Calculated properties

HSE06 gives a random solid solution of Zr0.1Hf0.9O2 (P21/c, monoclinic) a calculated band gap of 5.58 eV.

r2SCAN with HSE06 band edges gives antisite sulfur on the zinc sublattice in ordered ZnSe0.5S0.5 (P-4m2, tetragonal) a transition level above valence band (-1/-2) of 1.81 eV and a transition level below conduction band (-1/-2) of 0.95 eV.

r2SCAN predicts that the Ba3Er2O5Cl2 (001) surface (I4/mmm, tetragonal) (outermost layer Cl, subsurface Ba) has a surface energy of 0.17 J/m2.

HSE06 predicts that antisite bismuth on the silver sublattice in Ag3BiO3 (I41, tetragonal) (site 8b at 0.03 0.59 0.12) (remark: further charges may be stable) has a transition level above valence band (+2/0) of 1.71 eV, a transition level below conduction band (+2/0) of 0.90 eV, a transition level above valence band (0/-2) of 1.79 eV and a transition level below conduction band (0/-2) of 0.83 eV.

r2SCAN with HSE06 band edges predicts that Si on N's site in wurtzite GaN (P63mc) has a unpaired electrons (charge +3) of 0.00, a unpaired electrons (charge +2) of 3, a unpaired electrons (charge +1) of 2, a unpaired electrons (charge 0) of 1 and a unpaired electrons (charge -1) of 0.00.

r2SCAN gives the (001) surface of NbPd3Zn2 (P4/mmm) (ending in half a plane of Pd over Zn, Pd and Nb) a tensile surface stress averaged over directions of 0.7 N/m.

r2SCAN gives Fe on Ga's site next to interstitial Li in β-Ga2O3 (C2/m) a transition level above valence band (+2/+1) of 0.18 eV and a transition level above valence band (+1/0) of 2.53 eV.

r2SCAN predicts that the (110) surface of AgAu3Zn2 (Cmmm) (ending in half a plane of Ag over Au) has a work function of 4.50 eV.

r2SCAN gives the Ruddlesden–Popper La4Co3O10 (010) surface (P21/c, monoclinic) (outermost layer half a plane of O, subsurface O, pattern: 1 of 2 that end so) a tensile surface stress averaged over directions of 1.8 N/m.

r2SCAN+rVV10 with HSE06 band edges gives interstitial hydrogen in monoclinic germanium monophosphide (C2/m, monoclinic) (in the growth that favours it most) a formation energy with Fermi level in mid gap of 1.55 eV.

r2SCAN predicts that a neutral gallium-site vacancy in FeCo4Ga3 (P4/mmm, tetragonal) (site 1b at 0 0 0.5, Ga-rich) (remark: ends as Co on Ga's site beside a vacancy of Co) has a unrelaxed formation energy of 2.55 eV and a change of net moment of 2.7 μB.

r2SCAN with HSE06 band edges gives an oxygen-site vacancy in delafossite CuRhO2 (R-3m, rhombohedral) (remark: further charges may be stable) an emission width at 300 K (hole capture at charge -1) of 0.22 eV.

r2SCAN predicts that the (31-1) surface plane of barium acetylide (BaC2) (C2/c, monoclinic) (outermost layer BaC2, subsurface BaC2, from the bulk band edges) has an electron affinity of 2.28 eV.

r2SCAN+rVV10 predicts that the Ba2Mg2P3 (100) surface (C2/m, monoclinic) (outermost layer Ba, subsurface P, from the bulk band edges) has an ionization potential of 1.91 eV.

HSE06 predicts that the Ba3OS2 (10-12) surface (P-3m1, trigonal) (outermost layer Ba, subsurface S, from the bulk band edges) has an ionization potential of 4.65 eV.

r2SCAN+rVV10 predicts that the C5H4N2O5Pb (001) surface (P21/c, monoclinic) (outermost layer H (out of CHON), subsurface CON (out of CHON), C3O, CO2N, H, PbH2O, PbH2O, H, CO2N, C3O, CHON, CHON and C3O) has an outer atoms move out from slab middle (H) of -0.06 Å.

HSE06 predicts that an oxygen atom occupying a phosphorus lattice site next to an indium-site vacancy in zinc blende indium(III) phosphide (F-43m, cubic) (remark: O_P–v_In can rearrange into a lower defect; shallow levels aren't counted) has a lowest stable charge of -2 e.

r2SCAN gives the (001) surface of YRhGe (Pnma) (ending in Y over Ge) an outer atoms move out from slab middle (Y) of -0.19 Å.

r2SCAN gives the (011) surface of Y3SiS2 (Immm) (ending in Y over Si and, on the other side, ending in S over Y and S) a mean surface energy of 1.19 J/m² and a mean tensile surface stress averaged over directions of 0.6 N/m.

r2SCAN+rVV10 with HSE06 band edges predicts that a tin atom occupying a bismuth lattice site in AcBi3S6 (P21/m, monoclinic) (site 2e at 0.06 0.25 0.16) (remark: further charges may be stable) has a zero phonon line (hole capture at charge -1) of 1.07 eV, a relaxation energy (hole capture at charge -1) of 0.45 eV, a mean phonon energy (hole capture at charge -1) of 24 meV, a lower bound on the Huang Rhys factor (hole capture at charge -1) of 18.8, a classical barrier to nonradiative capture (hole capture at charge -1) of 0.21 eV and an emission peak if radiative (hole capture at charge -1) of 0.61 eV.

r2SCAN with HSE06 band edges predicts that interstitial tantalum in sinoite (disilicon dinitride oxide) (in the growth that favours it most) (remark: further charges may be stable) has a formation energy with Fermi level at valence band top (charge -3) of 23.53 eV.

r2SCAN with HSE06 band edges gives an aluminum atom occupying a titanium lattice site in Y4Ti3GeO14 (R-3m, rhombohedral) (in the growth that favours it most) (remark: further charges may be stable) a formation energy with Fermi level at valence band top (charge -1) of 2.30 eV.

r2SCAN gives the Mg4PdPt2Ag (0001) surface (R-3m, rhombohedral) (outermost layer Mg, subsurface Pt) a work function of 3.41 eV.

r2SCAN gives a random solid solution of (Sc0.75In0.25)2Ge2O7 (C2/m, monoclinic) a mixing energy of 0.0 meV/atom, an interaction parameter of 0.001 eV per shared site, a density of 4.59 g/cm³ and a volume above Vegard's law of -0.2 %.

r2SCAN with HSE06 band edges gives a native oxygen interstitial in LiCuO (I4/mmm, tetragonal) (remark: further charges may be stable) a transition level above valence band (-1/-2) of 2.18 eV and a transition level below conduction band (-1/-2) of 0.11 eV.

r2SCAN gives the (010) surface of Ca2HfS4 (Cmmm) (ending in S over 2 Ca, from the bulk band edges) an electron affinity of 3.32 eV.

r2SCAN predicts that the (110) surface plane of barium magnesium tetrafluoride (BaMgF4) (Cmc21, orthorhombic) (outermost layer F, subsurface Ba, from the bulk band edges) has an electron affinity of -0.53 eV.

HSE06 gives the MnPtTeO6 (0001) surface (P-31c, trigonal) (outermost layer half a plane of Mn, subsurface 3 O, from the bulk band edges) an ionization potential of 7.22 eV.

DD-RSH-CAM gives interstitial hydrogen in ScInF4 (C2/c, monoclinic) a transition level above valence band (+1/-1) of 2.44 eV and a transition level below conduction band (+1/-1) of 2.33 eV.

r2SCAN with HSE06 band edges gives NaSi (C2/c) a n type limit below conduction band of -0.21 eV.

r2SCAN+rVV10 with HSE06 band edges gives a cadmium-site vacancy in ordered CdTe0.875Se0.125 (F-43m, cubic) (site 16e at 0.62 0.62 0.62) a unpaired electrons (charge +2) of 0.00, a unpaired electrons (charge 0) of 0.00, a unpaired electrons (charge -1) of 1 and a unpaired electrons (charge -2) of 0.00.

r2SCAN+U gives the Ba2Ti6O13 (20-1) surface (C2/m, monoclinic) (outermost layer O, subsurface O and Ba) a moment within spheres of topmost atoms (Ti) of 0.63 μB.